Task: estimate the r²SCAN result for sulfur substituting for oxygen in ZnO (in the q = 0 charge state) (remark: such values missed their lab check, which had only other elements).
Answer: initial-state E$_B$(defective) − E$_B$(pristine) for Zn 2p, averaged over 3 atoms 2.2 Å from the defect center 0.47 eV, initial-state chemical shift of the zinc 2p binding energy for one atom 2.3 Å from the centre of the defect, referenced to the perfect lattice 0.43 eV, initial-state chemical shift of the zinc 2p binding energy for one atom 3.2 Å from the centre of the defect, referenced to the perfect lattice 0.06 eV and initial-state chemical shift of the zinc 2p binding energy for one atom 3.8 Å from the centre of the defect, referenced to the perfect lattice 0.03 eV